We ran r²SCAN on the BaCu<sub>4</sub>S<sub>4</sub> (11-22) surface in P-3m1 and found that its E<sub>surf</sub> is 0.11 J m-2.

We ran r²SCAN on the Ga<sub>5</sub>PtTm (112) surface in P4/mmm (remark: on (112), nearest to Pt) and found that its H<sub>2</sub> dissociation barrier starting from the gas-phase molecule at the r2SCAN level is 0.304 eV.